1. monoclinic C<sub>4</sub>Br<sub>6</sub> (#12): rVV10 (remark: doubtful) electron effective mass m* 1.51 m_e